compound & symmetry & case & functional & remark & result \\
\hline
clean Cu(111) & - & reaction CoCp2 → C10H9Co* + H* (by C-H scission; CoCp2 = bis(cyclopentadienyl)cobalt) at a full inhibitor layer of aniline (bound by aniline → C6H6N* + ½ H2; 5.4 per nm²), 1.48 nm² supercell & rev-vdW-DF2//r2SCAN+rVV10 & not checked against measurements; a structure isn't fully relaxed; a surface atom is drawn up, over an unknown barrier; from a constrained structure, not a true saddle & transition-state energy (relative to the separated reactants) 2.22 eV; activation barrier (from the adsorbed state) 2.83 eV; shift of the transition-state energy by the inhibitor (inhibited less uninhibited surface, each at its best site) 2.22 eV \\
a-SiO2 slab with 4.1 surface OH per nm² & - & (benzene)(1,3-cyclohexadiene)ruthenium adsorbed on a full inhibitor layer of bis(dimethylamino)dimethylsilane (bound by SiMe2(NMe2)2 + H* → SiC4H12N* + C2H7N; 2.1 per nm²), less one molecule per cell,, surface cell area 1.45 nm², p = 10 Pa & transition-state theory on optB88-vdW//r2SCAN+rVV10 & not checked against measurements; one patch of a glass that a learned potential made; the reference layer relaxed to a lower form; the slab has a lower form; with estimated vibrations & log10 of the equilibrium fractional coverage by the intact molecule, ignoring reactions (250 °C) -4.3 \\
isolated neutral C–Ne atom pair & - & most stable electronic state found & scalar-relativistic r2SCAN & - & highest occupied orbital energy (0.3 Å apart) -4.32 eV; highest occupied orbital energy (0.35 Å apart) -3.71 eV; highest occupied orbital energy (0.4 Å apart) -3.58 eV; highest occupied orbital energy (0.45 Å apart) -3.57 eV; highest occupied orbital energy (0.5 Å apart) -3.62 eV; highest occupied orbital energy (0.6 Å apart) -3.28 eV \\
an adlayer of acac on Mo(111) & - & 1.2 nm² cell, acac: acetylacetonate & optB88-vdW//rev-vdW-DF2 & not checked against measurements; a forced packing, past saturation & mean formation energy per adsorbate (5.0 per nm², against CH4(g), H2O(g) and H2(g)) 4.05 eV \\
gas-phase dissociative ionization e⁻ + GaMeI → GaMe + I⁺ + 2 e⁻ & - & - & B2GP-PLYP-D3(BJ)//ωB97X-D3(BJ) & not checked against measurements & thermochemical threshold energy at 0 K 12.04 eV \\
clean W(110) & - & reaction Mo(NMe2)4 → C8H23MoN4* + H* (by C-H scission; Mo(NMe2)4 = tetrakis(dimethylamido)molybdenum) at a full inhibitor layer of acetylacetone (enol) (bound by Hacac → C5H7O2* + ½ H2; 2.7 per nm²), 1.48 nm² supercell & r2SCAN+rVV10 & - & reacting C-H distance at the transition state 1.64 Å; reacting H-W distance at the transition state 1.94 Å; reacting C-W distance at the transition state 3.01 Å \\
HfZrO4 & Pc & Y on Hf's site, net spin 1 μB at charge 0 and 0 μB at charge -1 & r²SCAN & the same atoms are lower as another defect & mass-weighted displacement ΔQ between the charge states (0/-1) 2.52 amu^½ Å; largest displacement of an atom between the charge states (0/-1) 0.13 Å \\
wurtzite gallium(III) nitride & P6_3mc & complex of arsenic replacing nitrogen and phosphorus replacing nitrogen, charge +2, atom: As with 4 Ga at 2.31 to 2.52 Å and 1 P at 2.46 Å, part of the defect & HSE06 ΔSCF on r2SCAN geometries & such values missed their lab check & core-level As 3d binding-energy shift (relative to As on Ga's site at charge +2) -3.01 eV \\
H2O adsorbed on Si0.5Ge0.5(100), with OH on each dimer's Si and H on its Ge, on alternate sides of the row & - & coverage 0.82 per nm², intact & r2SCAN+rVV10 & not checked against measurements; one random arrangement of the alloy & adsorption energy (negative if bound) -0.68 eV \\
the gas-phase dissociative ionization e⁻ + Al(NEt2) → Al⁺ + NEt2 + 2 e⁻ & - & - & B2GP-PLYP-D3(BJ)//ωB97X-D3(BJ) & not checked against measurements & thermochemical threshold energy at 0 K 9.59 eV \\
hexafluorobutadiene adsorbed on amorphous Si3N4 with 4.3 NH2 and 4.3 NH per nm² & - & coverage 0.86 per nm², intact & rev-vdW-DF2//r2SCAN+rVV10 & not checked against measurements; one small patch, and a learned potential made the glass; the surface is metastable, as it has a lower form; at best metastable, as a reacted form is lower in r2SCAN+rVV10 & adsorption energy (negative if bound) -0.44 eV \\
a-InGaZnO4 slab with 6.9 surface OH per nm² & - & reaction O-H* + Ru(tmm)(CO)3 → O-Ru(CO)3(tmm·H)* (Ru(tmm)(CO)3 = tricarbonyl(trimethylenemethane)ruthenium) at a full inhibitor layer of (dimethylamino)trimethylsilane (bound by SiMe3(NMe2) + H* → SiC3H9* + C2H7N; 3.4 per nm²), less one molecule per cell,, 1.16 nm² supercell & optB88-vdW//r2SCAN+rVV10 & not checked against measurements; one patch of a glass that a learned potential made; the slab has a lower form & reaction energy (from the separated reactants to the adsorbed products) 1.06 eV \\